Relaxed structures from a DFT study of Si2Cl6 adsorbed on Si-terminated CoSi2(111) precovered with 1.8 PF3 per nm²

They can include metastable forms and reference structures, such as a clean host or a free molecule. Learned potentials proposed many of the starting structures, and made any amorphous part.

A slab (Cl6Co36F6P2Si74), relaxed in rev-vdW-DF2 with the first 54 atoms held:
124
Lattice="11.3475 0 0 -5.6737 9.8272 0 0 0 30" pbc="T T F"
Si 0 2.184 6
Si 3.783 2.184 6
Si 7.565 2.184 6
Si -1.891 5.46 6
Si 1.891 5.46 6
Si 5.674 5.46 6
Si -3.782 8.735 6
Si 0 8.735 6
Si 3.783 8.735 6
Co 1.891 1.092 6.772
Co 5.674 1.092 6.772
Co 9.456 1.092 6.772
Co 0 4.368 6.772
Co 3.783 4.368 6.772
Co 7.565 4.368 6.772
Co -1.891 7.643 6.772
Co 1.891 7.643 6.772
Co 5.674 7.643 6.772
Si 0 0 7.544
Si 3.783 0 7.544
Si 7.565 0 7.544
Si -1.891 3.276 7.544
Si 1.891 3.276 7.544
Si 5.674 3.276 7.544
Si -3.783 6.552 7.544
Si 0 6.552 7.544
Si 3.783 6.552 7.544
Si 1.891 1.092 9.088
Si 5.674 1.092 9.088
Si 9.456 1.092 9.088
Si 0 4.368 9.088
Si 3.783 4.368 9.088
Si 7.565 4.368 9.088
Si -1.891 7.643 9.088
Si 1.891 7.643 9.088
Si 5.674 7.643 9.088
Co 0 0 9.861
Co 3.783 0 9.861
Co 7.565 0 9.861
Co -1.891 3.276 9.861
Co 1.891 3.276 9.861
Co 5.674 3.276 9.861
Co -3.783 6.552 9.861
Co 0 6.552 9.861
Co 3.783 6.552 9.861
Si 0 2.184 10.633
Si 3.783 2.184 10.633
Si 7.565 2.184 10.633
Si -1.891 5.46 10.633
Si 1.891 5.46 10.633
Si 5.674 5.46 10.633
Si -3.782 8.735 10.633
Si 0 8.735 10.633
Si 3.783 8.735 10.633
Si 0.013 0.015 12.186
Si -1.878 3.271 12.174
Si 1.905 3.268 12.173
Si 5.689 3.294 12.187
Si -3.75 6.534 12.186
Si 0.011 6.544 12.174
Si 3.776 6.535 12.186
Si -1.9 9.807 12.187
Si 1.925 9.809 12.188
Co 3.796 2.177 12.915
Co 7.58 2.178 12.916
Co 0.012 8.727 12.916
Co 0.013 2.208 12.963
Co -1.855 5.439 12.963
Co 1.876 5.438 12.961
Co 5.687 5.488 12.963
Co -3.8 8.713 12.964
Co 3.823 8.713 12.962
Si 1.901 1.089 13.696
Si 5.683 1.088 13.676
Si 9.466 1.089 13.694
Si 3.791 4.363 13.689
Si 7.575 4.364 13.698
Si -1.882 7.638 13.697
Si 1.898 7.638 13.692
Si 0.006 4.365 13.762
Si 5.681 7.641 13.79
Si 3.806 2.171 15.205
Si 7.546 2.171 15.205
Si 0 8.763 15.206
Si 0 2.244 15.266
Si -1.84 5.431 15.266
Si 1.84 5.432 15.263
Si 5.675 5.485 15.277
Si -3.802 8.726 15.279
Si 3.806 8.724 15.275
Co 1.89 1.095 15.994
Co 5.673 1.094 15.99
Co 9.458 1.093 15.991
Co 3.781 4.371 15.982
Co 7.566 4.37 15.997
Co -1.892 7.645 15.994
Co 1.892 7.645 15.988
Co -0.001 4.37 16.398
Co 5.673 7.646 16.402
Si 3.688 6.499 16.648
Si 3.789 0.011 16.674
Si 7.555 0.008 16.666
Si 0 0.11 16.653
Si 1.99 3.222 16.666
Si 9.353 3.217 16.675
Si 5.673 3.268 16.661
Si -3.694 6.503 16.654
Si 0 6.671 16.665
P -0.005 4.38 18.466
P 5.657 7.648 18.471
F 0.009 3.017 19.272
F -1.196 5.056 19.262
F 1.171 5.082 19.261
F 5.646 6.28 19.266
F -4.506 8.326 19.272
F 4.471 8.338 19.262
Cl 4.016 3.156 19.759
Cl -0.064 8.737 19.799
Cl 7.615 1.588 20.038
Si 6.142 0.507 20.973
Si 4.258 1.866 21.337
Cl 2.591 0.69 21.493
Cl 1.168 9.636 22.765
Cl 4.52 2.952 23.052

A slab (Cl6Co36F6P2Si74), relaxed in rev-vdW-DF2 with the first 54 atoms held:
124
Lattice="11.3475 0 0 -5.6737 9.8272 0 0 0 30" pbc="T T F"
Si 0 2.184 6
Si 3.783 2.184 6
Si 7.565 2.184 6
Si -1.891 5.46 6
Si 1.891 5.46 6
Si 5.674 5.46 6
Si -3.782 8.735 6
Si 0 8.735 6
Si 3.783 8.735 6
Co 1.891 1.092 6.772
Co 5.674 1.092 6.772
Co 9.456 1.092 6.772
Co 0 4.368 6.772
Co 3.783 4.368 6.772
Co 7.565 4.368 6.772
Co -1.891 7.643 6.772
Co 1.891 7.643 6.772
Co 5.674 7.643 6.772
Si 0 0 7.544
Si 3.783 0 7.544
Si 7.565 0 7.544
Si -1.891 3.276 7.544
Si 1.891 3.276 7.544
Si 5.674 3.276 7.544
Si -3.783 6.552 7.544
Si 0 6.552 7.544
Si 3.783 6.552 7.544
Si 1.891 1.092 9.088
Si 5.674 1.092 9.088
Si 9.456 1.092 9.088
Si 0 4.368 9.088
Si 3.783 4.368 9.088
Si 7.565 4.368 9.088
Si -1.891 7.643 9.088
Si 1.891 7.643 9.088
Si 5.674 7.643 9.088
Co 0 0 9.861
Co 3.783 0 9.861
Co 7.565 0 9.861
Co -1.891 3.276 9.861
Co 1.891 3.276 9.861
Co 5.674 3.276 9.861
Co -3.783 6.552 9.861
Co 0 6.552 9.861
Co 3.783 6.552 9.861
Si 0 2.184 10.633
Si 3.783 2.184 10.633
Si 7.565 2.184 10.633
Si -1.891 5.46 10.633
Si 1.891 5.46 10.633
Si 5.674 5.46 10.633
Si -3.782 8.735 10.633
Si 0 8.735 10.633
Si 3.783 8.735 10.633
Si 7.579 0.019 12.187
Si -1.859 3.259 12.186
Si 1.904 3.269 12.174
Si 5.667 3.26 12.186
Si -0.009 6.532 12.187
Si 3.816 6.533 12.188
Si -3.771 6.567 12.186
Si -5.66 9.821 12.174
Si -1.877 9.82 12.173
Co 1.905 5.452 12.915
Co 0.013 8.729 12.915
Co 3.797 8.729 12.915
Co 0.038 2.163 12.96
Co 3.768 2.163 12.963
Co 7.577 2.212 12.962
Co -1.909 5.438 12.963
Co 5.713 5.438 12.964
Co -3.769 8.76 12.964
Si 5.682 1.087 13.693
Si 9.466 1.088 13.692
Si 0.009 4.363 13.692
Si 3.79 4.363 13.696
Si -1.882 7.641 13.697
Si 1.9 7.64 13.676
Si 5.683 7.641 13.696
Si 1.898 1.089 13.762
Si 7.572 4.365 13.79
Si 1.893 5.487 15.205
Si 0.023 8.725 15.205
Si 3.761 8.722 15.205
Si 0.052 2.156 15.261
Si 3.732 2.156 15.265
Si 7.564 2.21 15.276
Si 5.696 5.448 15.277
Si -1.912 5.45 15.277
Si -3.782 8.796 15.267
Co 5.671 1.096 15.989
Co 9.455 1.095 15.986
Co -0.001 4.369 15.987
Co 3.782 4.37 15.993
Co -1.893 7.647 15.995
Co 1.89 7.646 15.99
Co 5.673 7.645 15.993
Co 1.89 1.095 16.398
Co 7.564 4.37 16.403
Si -1.801 3.226 16.648
Si 5.579 3.225 16.653
Si 1.889 3.394 16.664
Si 0.005 6.562 16.664
Si 3.769 6.559 16.675
Si -3.784 6.66 16.653
Si -1.791 9.773 16.675
Si 1.888 9.822 16.663
Si 5.571 9.773 16.663
P 1.88 1.091 18.465
P 7.567 4.364 18.472
F 0.685 1.76 19.261
F 3.054 1.783 19.272
F 7.563 2.992 19.263
F -2.588 5.039 19.265
F 6.389 5.051 19.274
F -3.786 9.548 19.261
Cl 1.157 5.181 19.76
Cl 3.796 8.785 19.785
Cl 0.462 9.082 20.021
Si 2.16 8.425 20.969
Si 2.002 6.119 21.38
Cl 3.878 5.363 21.689
Cl 2.386 9.426 22.739
Cl 0.83 5.796 23.026

A slab (Cl6Co36F6P2Si74), relaxed in rev-vdW-DF2 with the first 54 atoms held:
124
Lattice="11.3475 0 0 -5.6737 9.8272 0 0 0 30" pbc="T T F"
Si 0 2.184 6
Si 3.783 2.184 6
Si 7.565 2.184 6
Si -1.891 5.46 6
Si 1.891 5.46 6
Si 5.674 5.46 6
Si -3.782 8.735 6
Si 0 8.735 6
Si 3.783 8.735 6
Co 1.891 1.092 6.772
Co 5.674 1.092 6.772
Co 9.456 1.092 6.772
Co 0 4.368 6.772
Co 3.783 4.368 6.772
Co 7.565 4.368 6.772
Co -1.891 7.643 6.772
Co 1.891 7.643 6.772
Co 5.674 7.643 6.772
Si 0 0 7.544
Si 3.783 0 7.544
Si 7.565 0 7.544
Si -1.891 3.276 7.544
Si 1.891 3.276 7.544
Si 5.674 3.276 7.544
Si -3.783 6.552 7.544
Si 0 6.552 7.544
Si 3.783 6.552 7.544
Si 1.891 1.092 9.088
Si 5.674 1.092 9.088
Si 9.456 1.092 9.088
Si 0 4.368 9.088
Si 3.783 4.368 9.088
Si 7.565 4.368 9.088
Si -1.891 7.643 9.088
Si 1.891 7.643 9.088
Si 5.674 7.643 9.088
Co 0 0 9.861
Co 3.783 0 9.861
Co 7.565 0 9.861
Co -1.891 3.276 9.861
Co 1.891 3.276 9.861
Co 5.674 3.276 9.861
Co -3.783 6.552 9.861
Co 0 6.552 9.861
Co 3.783 6.552 9.861
Si 0 2.184 10.633
Si 3.783 2.184 10.633
Si 7.565 2.184 10.633
Si -1.891 5.46 10.633
Si 1.891 5.46 10.633
Si 5.674 5.46 10.633
Si -3.782 8.735 10.633
Si 0 8.735 10.633
Si 3.783 8.735 10.633
Si -1.859 3.256 12.188
Si 1.902 3.29 12.186
Si 5.665 3.255 12.187
Si 0.013 6.546 12.174
Si 3.797 6.545 12.173
Si -3.768 6.57 12.187
Si -1.86 9.808 12.186
Si 1.903 9.819 12.174
Si 5.667 9.809 12.186
Co 7.578 2.174 12.916
Co -1.878 5.453 12.915
Co 5.687 5.453 12.915
Co 0.039 2.16 12.962
Co 3.764 2.16 12.962
Co 1.904 5.485 12.961
Co 0.036 8.714 12.962
Co 3.768 8.713 12.964
Co -3.771 8.762 12.964
Si 5.682 1.086 13.695
Si 9.463 1.086 13.697
Si 0.009 4.365 13.69
Si 3.792 4.364 13.691
Si 7.573 4.362 13.676
Si -1.882 7.639 13.697
Si 5.681 7.638 13.696
Si 1.898 1.088 13.79
Si 1.897 7.641 13.762
Si 7.564 2.208 15.205
Si -1.914 5.447 15.205
Si 5.698 5.447 15.205
Si 0.022 2.17 15.275
Si 3.761 2.172 15.276
Si 1.891 5.52 15.262
Si 0.051 8.706 15.264
Si 3.731 8.707 15.267
Si -3.783 8.758 15.279
Co 5.671 1.091 15.992
Co 9.455 1.092 15.996
Co 0 4.368 15.983
Co 3.78 4.369 15.985
Co 7.564 4.368 15.991
Co -1.892 7.644 15.995
Co 5.672 7.645 15.994
Co 1.89 1.094 16.402
Co 1.888 7.645 16.398
Si 1.889 3.387 16.646
Si 7.56 0.12 16.674
Si 5.678 3.282 16.663
Si 9.443 3.281 16.663
Si -0.103 6.494 16.665
Si 3.879 6.494 16.666
Si 7.563 6.542 16.676
Si -1.804 9.776 16.654
Si 5.58 9.775 16.653
P 1.887 1.114 18.471
P 1.892 7.644 18.466
F 0.706 1.809 19.262
F 3.077 1.796 19.261
F 1.913 6.275 19.262
F 0.705 8.313 19.272
F 3.073 8.339 19.262
F -3.794 9.578 19.276
Cl -1.22 4.828 19.76
Cl 5.608 5.335 19.799
Cl 7.102 2.34 20.018
Si 6.798 4.136 20.965
Si -2.485 5.199 21.334
Cl -2.776 7.218 21.492
Cl 5.861 3.811 22.755
Cl -1.643 4.471 23.051
